Calculated properties

reaction Cu(P(CH3)3)(acac)* → Cu(CH3C(O)CHC(CH2)O)(P(CH3)3)* + H* on Al-terminated θ-CuAl2(001) precovered with 2.7 CH3CH(CH2)CH3 per nm², 1.83 nm² cell, acac: acetylacetonate | rev-vdW-DF2 (remark: the surface itself rearranges; the layer rearranges into a higher form than its reference, and a lower one may exist; the search may have missed a lower arrangement of the layer) | C–H distance in the transition state, breaking bond: 1.69 Å | absolute value of the transition-state imaginary frequency, frozen slab: 1153 cm⁻¹ | total net Bader charge of the adsorbed species in the TS geometry: -3.66 e | E$_{ZPE}$(TS) − E$_{ZPE}$(IS): -0.21 eV
tungstenite (tungsten disulfide) in P6$_3$/mmc, Ca on the W site | HSE | (0/−) charge transition level above the VBM: 0.15 eV
otherwise uncovered (10$\bar{1}$0) surface of GaN, reaction H2O(g) + Cl* → OH* + HCl(g) (exchange with a surface group; the molecule's H atom bonds to the surface group's Cl atom, and the rest of the molecule stays on the surface) at a surface Ga atom, adjacent N-H group, surface supercell of 1.32 nm² | r²SCAN+rVV10 (remark: not checked against measurements; no saddle was found) | ΔE‡ (from the adsorbed state): 2.76 eV
fluorine substituting for oxygen in amorphous indium gallium zinc oxide (In:Ga:Zn = 1:2:1), O site, original bond lengths 1.84 Å (Ga), 1.92 Å (Zn), 2.10 Å (In) | DD-PBE0 (remark: a learned potential made the glass; not checked against measurements; one site in one model; one of its charges may have a lower form; includes a lasting rearrangement of the glass) | (+/−) charge transition level below the CBM: -0.21 eV
a-Ga-Zn-O (cation ratio Ga:Zn = 1:1), Zn atom (bonded to 4 O at 1.95 to 2.05 Å) (the lower in coupling of 2 such), no defects, quench #5 | r²SCAN with semicore states (remark: such values missed their lab check; a learned potential made the glass) | ⁶⁷Zn NMR quadrupolar coupling parameter C_Q: 14.6 MHz
a-In-Ga-O (cation ratio In:Ga = 1:5), Ga atom (bonded to 4 O; 3.19 Å from the defect) at an O vacancy with one H 2.8 Å away (charge -1; as H on metal; the missing O was bonded to 3 Ga; the metals nearest to the vacant site are Ga at 1.5 Å, Ga at 1.7 Å, Ga at 2.2 Å, Ga at 3.2 Å and Ga at 3.3 Å) | r²SCAN (remark: not checked against measurements; a learned potential made the glass; metals trap two of the electrons, and in HSE06 such forms are almost never as stable as charge +1; without the cell's charged background, about 0.2 eV higher per unit of positive charge; with the core hole its sign may differ) | Ga 1s binding energy shift in the initial-state approximation, relative to the Ga mean in the pristine film: 0.04 eV | Ga 1s BE shift (initial state only, same atom, defective minus pristine): 0.15 eV
reaction Ru(dmpd)2* → Ru(dmpd)* + dmpd* on Ru(10-15) precovered with 1.2 dmpd per nm², 1.69 nm² cell, dmpd: 2,4-dimethylpentadienyl | harmonic transition-state theory on rev-vdW-DF2 (remark: this method missed its lab check on clean surfaces' barriers; an adsorbed state may be short-lived; a lower path may have been missed; the saddle is mainly another motion than the bond's breaking; may be too fast, as any rise to the separated fragments isn't counted; DFT didn't follow the whole path) | base-10 logarithm of the forward reaction rate constant in s⁻¹ at 200 °C: 9.2 | base-10 logarithm of the forward reaction rate constant in s⁻¹ at 300 °C: 10.0 | base-10 logarithm of the forward reaction rate constant in s⁻¹ at 400 °C: 10.5
amorphous In-Ga-Zn-O (In:Ga:Zn = 1:4:1), Ga atom (with a share of the trapped electrons; neighbours O at 1.96, 2.04, 2.07 and 2.17 Å; nearest metal Ga at 2.87 Å; 1.81 Å from the defect) at an O vacancy holding one H (charge -1; as H on metal; the missing O was bonded to 1 In and 2 Ga; nearest metals In at 1.8 Å, Ga at 1.8 Å, Ga at 2.4 Å, Ga at 3.2 Å and Ga at 3.3 Å) | r²SCAN (remark: not checked against measurements; a learned potential made the glass; metals trap two of the electrons, and in HSE06 such forms are almost never as stable as charge +1; without the cell's charged background, about 0.2 eV higher per unit of positive charge; with the core hole its sign may differ) | Ga 1s binding energy shift in the initial-state approximation, relative to the Ga mean in the pristine film: 0.23 eV | Ga 1s BE shift (initial state only, same atom, defective minus pristine): 0.27 eV
amorphous Ga-Zn oxide (Ga:Zn = 1:5), O atom (of a hydroxyl; neighbours Zn at 1.95 Å (which has 4 O), Zn at 2.00 Å (4 O); H at 0.983 Å; 0.98 Å from the defect) at interstitial H (charge +1; as a hydroxyl; nearest metals Zn at 2.4 Å, Zn at 2.6 Å, Zn at 3.1 Å, Ga at 3.1 Å and Zn at 3.1 Å) | HSE06 on r²SCAN geometries (remark: such values missed their lab check; a learned potential made the glass) | oxygen-17 quadrupolar coupling C_Q: 6.96 MHz | asymmetry parameter of the nuclear quadrupole interaction: 0.55
O$_3$(ads) → O$_2$(ads) + O(ads) on Ir(211) at an O precoverage of 9.1 nm⁻², slab cell with a surface area of 1.09 nm² | RPBE//rev-vdW-DF2 (remark: the layer rearranges into a higher form than its reference, and a lower one may exist; an adsorbed state may be short-lived; it may split as it lands; the layer has a lower arrangement that the search missed; the search may have missed a lower arrangement of the layer; no saddle, as the path falls straight to the products) | energy barrier of the proposed pathway from the adsorbed reactant: 0.17 eV
loss of one F atom from adsorbed SiF(CH$_3$)$_2$ to the Pt(111) surface, leaving Si(CH$_3$)$_2$* and F* | harmonic transition-state theory on rev-vdW-DF2 (remark: this method missed its lab check on barriers) | base-10 logarithm of the forward reaction rate constant in s⁻¹ at 200 °C: -3.2 | base-10 logarithm of the forward reaction rate constant in s⁻¹ at 300 °C: -0.3 | base-10 logarithm of the forward reaction rate constant in s⁻¹ at 400 °C: 1.6 | log10(k$_{rev}$/s⁻¹) at 300 °C, per site at unit coverages: 11.7
H$_2$O$_2$ cleavage of the In-N bond in In(OH)F(H$_2$O)-NHIn(OH)$_2$(H$_2$O), a cluster model of InN, in aqueous solution, with the O-O bond of H$_2$O$_2$ left intact, 3 extra explicit H2O, [etchant] = 1 M, incoming ligand coordinates to the metal first | ωB97M-V/C-PCM//B3LYP-D4 (remark: this method missed its lab check; the metal has fewer neighbors than in many solids, so may react far more easily than its film; the metal may hold too few waters; ωB97M-V's barriers on metals are below measured ones; forms with a further bridge, which can be much lower, were left out) | largest free energy barrier at 25 °C measured from the reactants or any preceding on- or off-pathway minimum: 71.9 kJ/mol | per-bond log10 TST rate (rate in s⁻¹) for 1 M etchant at T = 25 °C: 0.2
Cd-doped wurtzite ZnO with Cd on 8.33% of cation sites, (0001)-oriented film at -2% biaxial strain, single Zn$_{44}$Cd$_4$O$_{48}$ special quasirandom structure, monodomain | r²SCAN (remark: not checked against measurements) | e33: 1.06 C/m2 | e31: -0.79 C/m2 | e15: -0.59 C/m2 | substrate-clamped piezoelectric coefficient (e$_{31}$,f): -1.31 C/m2
NH$_2$/NH-terminated β-Si$_3$N$_4$(10$\bar{1}$0) with 4.5 NH$_2$ nm⁻² and 4.5 NH nm⁻², Si atom (bonded to 4 Cl, and to 2 N of the surface) of intact adsorbed SiCl4, adsorbed at an areal density of 0.76/nm² | PBEsol ΔSCF on r²SCAN+rVV10 geometries (remark: its lab check passed, but had no case like this) | E$_B$(Si 2p3/2) (adsorbate-free surface E$_{vac}$ = 0, calibrated to one experimental line): 106.66 eV | silicon 2p3/2 core-electron binding energy shift (ΔCEBE) from the same level in the substrate: 1.21 eV
HfI$_4$ on Si(111) terminated by one H atom per surface Si atom, molecularly adsorbed at 0.87 per nm² | HSE06-D3//r²SCAN+rVV10 (remark: not checked against measurements) | adsorption energy (negative if bound): -0.75 eV
the reaction SiCl4* → SiCl3* + Cl* on Si-terminated CoSi2(111) precovered with 16.1 Si per nm², 1.12 nm² cell | optB88-vdW//rev-vdW-DF2 (remark: the same calculation in rev-vdW-DF2 missed its lab check on clean surfaces' barriers) | activation barrier relative to the adsorbed reactant: 0.76 eV | transition-state energy referenced to the vapour-phase reactant: 0.28 eV
C in Fd-3m, Sn on C's site next to a vacancy of C, in its lowest form at each charge | HSE | (0/-1) charge transition level above the VBM at -1.5% hydrostatic volume change: 2.323 eV | (0/-1) charge transition level above the VBM at +1.5% hydrostatic volume change: 2.283 eV | defect level (0/-1) above E$_v$ with -2% biaxial strain in the (001) plane, in the energetically preferred orientation: 2.143 eV | defect level (0/-1) above E$_v$ with +2% biaxial strain in the (001) plane, in the energetically preferred orientation: 1.959 eV | thermodynamic transition level (0/-1) relative to the valence band maximum, uniaxial stress along [110] giving -1% strain, energetically preferred orientation: 2.245 eV | thermodynamic transition level (0/-1) relative to the valence band maximum, uniaxial stress along [110] giving +1% strain, energetically preferred orientation: 2.189 eV
Cu(111) with one Cu atom 4.1 Å below the surface replaced by Rh | RPBE on rescaled rev-vdW-DF2 geometries (remark: the same calculation in rev-vdW-DF2 missed its lab check on pure metals) | E$_{sub}$ (Rh replacing Cu, solid Rh and Cu as references): -0.11 eV
SiO$_2$(101) (α-cristobalite, 4.9 single silanols/nm²), band of the antisymmetric Hf-O stretch of O bonded to C and Hf (one mode per cell) at the reacting site after the step O-H* + Hf(OEt)4 → O-Hf(OEt)3* + EtOH, 1.6 nm² per periodic cell | GGA-PBEsol (remark: not checked against measurements; the product may have lower forms; rough, from few k-points) | sum of the two in-plane components of the infrared intensity per cell: 85 km/mol
the aqueous cleavage of the Si-Si bond of Si(OH)3-SiH2F (a cluster model of silicon) by F⁻, 3 further explicit waters, etchant at 1 mol/L, an alternative to the lowest path found, associative path | PBE0-D3(BJ)/SMD//B3LYP-D4 (remark: this method missed its lab check) | largest free energy barrier at 25 °C measured from the reactants or any preceding minimum: 53.4 kJ/mol
the gas-phase ligand exchange Ni(dmap)2 + AlH3 → NiH(dmap) + AlH2(dmap), dmap: 1-dimethylamino-2-propoxide | ωB97M-V//ωB97X-D3(BJ) (remark: not checked against measurements; the saddle lies below the separated products; spin-contaminated) | ΔH‡(298 K) relative to separated reactants on the singlet surface: -152.7 kJ/mol
near-interface Si_Hf in an a-HfO$_2$/a-In$_3$GaZn$_2$O$_8$ stack, 2.5 Å deep in the a-HfO$_2$ layer measured from interface 1, bonded to 8 O | HSE (remark: one site in one model; a metastable level; the glass itself may hold the carrier; involves a charge at which the stack's own anions bond to each other; not converged with the cell's size; this method missed its lab check) | Fermi level above the amorphous HfO$_2$ VBM at which charge states +3 and +2 have equal formation energy: 0.60 eV | conduction band minimum of amorphous HfO$_2$ minus the (+3/+2) charge transition level: 4.95 eV
hydroxylated monoclinic ZrO2(001), with 7.5 bridging OH per nm², reaction O-Ti(NMe2)3* + H2O → O-Ti(NMe2)2(OH)* + HNMe2 (co-reactant's ligand exchange; following O-H* + Ti(NMe2)4 → O-Ti(NMe2)3* + HNMe2; the grafted Ti is bonded to two O and one OH of the surface), 1.07 nm² cell | r²SCAN+rVV10 | position of the slab's highest filled level on the vacuum scale following the reaction and release of any volatile product: -5.32 eV | energy of the slab's lowest unoccupied state relative to the vacuum level after reaction and removal of any gas-phase product: -2.47 eV | Δμ$_z$ per cell (z outward, surface after the step minus surface before, any gaseous product removed): -0.18 e Å
adsorbate-free Mo(110), band of the bend of CH bonded to two C and Co (the 2nd highest in wavenumber of 6 such; one mode per cell) at the reacting site after the step CoCp(CO)2 → Co(C5H5)(CO)* + CO*, 1.1 nm² per periodic cell | r²SCAN+rVV10 (remark: not checked against measurements; the product may have lower forms) | I$_{IR}$ per cell (E ⊥ surface): 0.0 km/mol
fluorine-terminated bixbyite-type In$_2$O$_3$(111) with a F surface density of 3.4 nm⁻², ligand transfer F* + HBr → Br* + HF, which hands Br to a top In atom (originally bonded to 3 O and 3 F), 1.78 nm² slab cell | rev-vdW-DF2//r²SCAN+rVV10 (remark: r2SCAN+rVV10 missed its lab check on barriers; a barrierless path may exist; a more strongly bound state lies off this path; the reagent may bind far more strongly at the surface's O) | E$_a$,overall (largest rise from any state to a later one, incl. desorption): 0.48 eV
layered hexagonal (held flat) AlN with C on 2.08% of the anion sites and O on 2.08% of the anion sites, Al$_{48}$CN$_{46}$O supercell, cell shape and volume relaxed to zero stress | r²SCAN+rVV10 | effective coordination number of aluminum: 4.7 | average first-shell bond length of Al: 1.944 Å | effective coordination number of nitrogen: 4.7 | average first-shell bond length of N: 1.944 Å | effective coordination number of carbon: 5.0 | average first-shell bond length of C: 1.922 Å
reaction of Ge(OH)$_3$–SiH$_3$ (model compound for SiGe) with HF and the H$_3$O⁺ ion that cleaves the Ge–Si linkage in water, 3 additional explicit water molecules, 1 M preassociated etchant, associative pathway | r²SCAN-D4/SMD//B3LYP-D4 (remark: this method missed its lab check) | G(reactant complex) − G(separated reactants) at 25 °C: 8.9 kJ/mol | free energy of activation from the separated reactants to the first transition state at 25 °C (Ge–F bond formation with 2 hydrogen transfers): 31.4 kJ/mol | Gibbs free energy of the intermediate (adduct) relative to the separated reactants at 25 °C: 9.4 kJ/mol | ΔG‡ of TS2 (Ge–Si scission with 3 H transfers, 25 °C) measured from the separated reactants: 186.0 kJ/mol | ΔG$_{PC}$ relative to isolated reactants (T = 25 °C): 4.8 kJ/mol
zirconium nitride in Fm$\bar{3}$m, Pd on the N site, rich limits from the elemental reference phases or the onset of spontaneous vacancy formation, neglecting secondary compound phases | r²SCAN (remark: not checked against measurements) | defect formation energy of dissolved Pd, Zr-rich chemical potentials, bulk Pd reference: 2.62 eV | defect formation energy of dissolved Pd, N-rich chemical potentials, bulk Pd reference: 4.84 eV
rutile GeO2 in P42/mnm, Ni on Ge's site, net spin 0 μB at charge 0 and 1 μB at charge -1 | HSE06 + one-dimensional multiphonon theory (remark: other routes probably dominate; such values missed their lab check badly, and real capture can be far faster) | direct NMP hole capture cross section, 300 K, charge state -1: 1e-20 cm² | direct NMP hole capture cross section, 150 K, charge state -1: 2e-20 cm² | direct NMP hole capture cross section, 450 K, charge state -1: 6.8e-21 cm² | direct multiphonon hole capture coefficient at room temperature for the defect in charge state -1: 1.1e-13 cm³/s | activation energy of the hole capture cross section near 300 K for charge state -1: -0.03 eV
amorphous In-Ga oxide (In:Ga = 3:1), O atom (of those within 4 Å) whose 1s level changes most at an O vacancy holding one H (charge -1; with two electrons trapped on metals) | LAK on r²SCAN geometries (remark: such values missed their lab check; a learned potential made the glass; most sites may ionize in a larger cell; some sites aren't minima in HSE06; some sites include a lasting rearrangement of the glass; most sites are probably less stable than at charge +1) | mean magnitude of the ¹⁷O quadrupolar coupling constant C_Q over the 3 sites coordinated by 3 In and 1 Ga: 1.90 MHz
WCl$_5$ + H$_2$O$_2$ → W(OOH)Cl$_4$ + HCl (gas-phase protonolysis) | r²SCAN-D4//ωB97X-D3(BJ) (remark: the same calculation in ωB97M-V missed its lab check on activation energies; strong spin-orbit coupling is left out) | enthalpy barrier at 298 K with respect to the free reactants on the doublet potential energy surface: -13.1 kJ/mol
monoclinic hafnium oxide in P2$_1$/c, Sc on the Hf site paired with W on the Hf site, charge +2, spin 1/2, about C1 symmetry, nucleus: Hf with 7 O at 2.03 to 2.20 Å, 2.14 Å from the atom with the most spin | DD-PBE0 on HSE06 geometries (remark: the isotropic part lacks core polarization) | ¹⁷⁷Hf Fermi contact hyperfine interaction: -18.2 MHz | ¹⁷⁷Hf anisotropic hyperfine parameter b (A∥ = a + 2b): -0.77 MHz